First-principles data

r2SCAN on HSE06 geometries predicts that the Vac_Zn–Mg_Zn pair in zinc(II) oxide (ZnO) (charge +1, spin 3/2, about Cs symmetry, nucleus: Zn with 4 O at 1.94 to 2.00 Å, 2.0 Å from the atom with the most spin, mean of 2 alike, the lower in isotropic coupling's size of 2 such) (remark: the isotropic part lacks core polarization) has a ⁶⁷Zn isotropic hyperfine interaction A_iso of -6.95 MHz and a Zn-67 anisotropic HFCC A_dip (A∥ = A_iso + 2A_dip) of -0.68 MHz.
PBEsol on HSE06 geometries predicts that the Ir_Ga defect in monoclinic IGZO (InGaZnO4) in P2/m, #10 (Ga and Zn ordered in rows, charge +3, spin 1/2, about Cs symmetry, nucleus: Zn with 4 O at 1.92 to 2.22 Å, 3.46 Å from the atom with the most spin, mean of 2 alike) (remark: the isotropic part lacks core polarization) has a ⁶⁷Zn isotropic hyperfine interaction A_iso of -1.05 MHz and a Zn-67 anisotropic HFCC A_dip (A∥ = A_iso + 2A_dip) of 0.10 MHz.